Computed values

Compound & Case & Theory & Remark & Result \\
\hline
*AlHF → *AlH + *F over Ru(0001) & - & harmonic transition-state theory on rev-vdW-DF2 & this method missed its lab check on barriers & base-10 logarithm of the forward reaction rate constant in s⁻¹ at 200 °C -8.1; base-10 logarithm of the forward reaction rate constant in s⁻¹ at 300 °C -4.4; base-10 logarithm of the forward reaction rate constant in s⁻¹ at 400 °C -1.8; log10(k_rev/s⁻¹) at 300 °C, per site at unit coverages 11.1 \\
*SiH2F2 → *SiH2F + *F over Mo(111) & - & harmonic transition-state theory on RPBE//rev-vdW-DF2 & it probably has a faster way to split & base-10 logarithm of the forward reaction rate constant in s⁻¹ at 200 °C 11.1; base-10 logarithm of the forward reaction rate constant in s⁻¹ at 300 °C 11.4; base-10 logarithm of the forward reaction rate constant in s⁻¹ at 400 °C 11.6; log10(k_rev/s⁻¹) at 300 °C, per site at unit coverages 1.5; log10 of the reaction probability per gas-surface collision at 300 °C 0.0 \\
reaction Ir(EtCp)(chd)* + H* → Ir(chd)* + EtCpH* on Ir(111) & EtCpH: 1-ethylcyclopentadiene, chd: 1,3-cyclohexadiene & harmonic transition-state theory on RPBE//rev-vdW-DF2 & the path may rise further; only an estimate, as no saddle converged & log10 k_fwd (s⁻¹ per site, unit coverages) at 200 °C 0.3; log10 k_fwd (s⁻¹ per site, unit coverages) at 300 °C 2.5; log10 k_fwd (s⁻¹ per site, unit coverages) at 400 °C 4.1; log10(k_rev/s⁻¹) at 300 °C, per site at unit coverages -12.9 \\
CO* → C* + O* on CO-precovered Rh(111) (6.0 CO/nm²) & periodic surface cell of 1.01 square nanometres & harmonic transition-state theory on RPBE//rev-vdW-DF2 & - & base-10 logarithm of the forward reaction rate constant in s⁻¹ at 200 °C -21.8; base-10 logarithm of the forward reaction rate constant in s⁻¹ at 300 °C -15.9; base-10 logarithm of the forward reaction rate constant in s⁻¹ at 400 °C -11.8; log10(k_rev/s⁻¹) at 300 °C, per site at unit coverages -0.5; log10 of the unblocked reaction probability per gas-surface encounter at 300 °C (no blocking by the layer) -20.3 \\